Computed values

Formula & Space group & Case & Method & Remark & Result \\
\hline
Pd$_2$Ni$_9$B$_{10}$ & C2/m, monoclinic & - & DFT-r2SCAN & - & volume 8 Å³/atom \\
LaCrO4 & I41/a & - & r²SCAN+U & - & bulk modulus 135 GPa \\
Cu$_2$SrGe$_2$ & I4/mmm, tetragonal & - & DFT-r2SCAN & - & bulk modulus 80 GPa \\
ordered Mg$_{0.2}$Hg$_{0.8}$S & I$\bar{4}$m2, tetragonal & - & r²SCAN+rVV10 & - & elongation of the equilibrium shape 1; flatness of the equilibrium shape 1.45; share of the equilibrium shape on its main form of face 37 %; mean surface energy of the equilibrium shape 0.41 J/m²; formation energy of a 5 nm particle -0.398 eV per atom; sphericity of the equilibrium shape 0.88 \\
CaN2Sn & P63/mmc & - & DFT-HSE06 & - & net magnetic moment 0.0 μB/atom \\
kyawthuite (BiSbO4) & C2/c & (100) surface, another cut & DFT-r2SCAN & may be polar & surface energy 1.7 J/m2 \\
YFe4Pt2 & P42/mnm & (100) surface & DFT-r2SCAN & - & work function 3.4 eV \\
cubic CuLaO$_3$ & - & - & r²SCAN+U+rVV10 & - & net magnetic moment 0.0 μB/atom \\
(10$\bar{1}$) Ti$_2$GeSeS$_4$ surface & P2$_1$/m, monoclinic & - & DFT-r2SCAN & - & surface energy 0.1 J/m2 \\
NdCoSi & P4/nmm & no spin & r²SCAN+rVV10 & - & density 6.69 g/cm³; states at Fermi level 0.148 per eV per atom \\
(0001) Zr$_4$TlC$_2$Bi$_3$ surface & R$\bar{3}$m, rhombohedral & - & DFT-r2SCAN & on (0001), next to Bi and Tl & barrier to splitting gaseous H2 in r2SCAN 1.55 eV; transition-state energy for splitting H2 in r2SCAN 1.55 eV; energy of H2's fragments side by side in r2SCAN 1.29 eV \\
Mn2SnO6 & P-31m & - & DFT-r2SCAN & - & density 5.98 g/cm³; energy above competing phases 3 meV/atom; cohesive energy 4.93 eV/atom \\
Ga$_4$AuNi & P4/mmm, tetragonal & - & DFT-r2SCAN & - & net magnetic moment 0.0 μB/atom \\
Ba2PdGaSi2 & Pmm2 & - & optB88-vdW & - & density 5.27 g/cm³; energy above competing phases 30 meV/atom; states at Fermi level 0.38 per eV per atom \\
(110) TiO$_2$ surface & I4/mmm, tetragonal & on: cation & DFT-r2SCAN & - & adsorption energy of H2O on a metal or metalloid ion -0.59 eV; adsorption energy of NH3 on a metal or metalloid ion -0.74 eV; adsorption energy of H2O on a metal or metalloid ion less that of NH3 0.16 eV \\
Ta12C7 & P31m & - & DFT-r2SCAN & - & bulk modulus 271 GPa \\
Mo$_7$Si$_{16}$PO$_{48}$ & P1, triclinic & - & r²SCAN+U & - & shear modulus 69 GPa; Young's modulus 173 GPa \\
SrGa2(SeO3)4 & P-1 & - & DFT-r2SCAN & - & formation energy -1.5 eV/atom \\
Zr$_{31}$CrO$_{15}$N$_{33}$ & P1, triclinic & - & DFT-r2SCAN & - & volume 13 Å³/atom \\
LiGe$_2$SiP$_3$ & Pmc2$_1$, orthorhombic & - & DFT-r2SCAN & - & formation energy -0.3 eV/atom \\
B2 AlCo & - & - & DFT-r2SCAN & - & largest atomic moment 0.59 μB; magnetisation 0.00 T; size of the spin polarisation at Fermi level 0.00 %; lead of parallel spins over the best other order -21 meV per magnetic atom \\
Ti$_2$HfN$_3$ & P$\bar{3}$m1, trigonal & - & DFT-r2SCAN & - & shear modulus 186 GPa; Young's modulus 456 GPa \\
BeAlPSe & P3m1 & - & r²SCAN+rVV10 & - & density 3.19 g/cm³; energy above competing phases 48 meV/atom; cohesive energy 4.26 eV/atom \\
ordered Ga$_{0.5}$Al$_{0.5}$P & Pna2$_1$, orthorhombic & - & DFT-r2SCAN & - & shear modulus 53 GPa; Young's modulus 133 GPa \\